DFT results

1. W on Ga's site with added H near the interface of amorphous Al2O3 on β-Ga2O3(-201), 7.0 Å from interface 1 on the β-Ga$_2$O$_3$ side: HSE (remark: one site in one model; one charge is only metastable; the passivant doesn't stay bonded at the defect; its depth differs with its charge; not checked against measurements) (+1/0) defect level above E$_V$ of β-Ga$_2$O$_3$ 4.28 eV
2. a Ga vacancy with added H near the interface of amorphous SiO2 on β-Ga2O3(-201), 2.5 Å into the β-Ga2O3 from interface 1: HSE (remark: one site in one model; a metastable level; this method missed its lab check) (-1/-2) defect level above E$_V$ of β-Ga$_2$O$_3$ 1.89 eV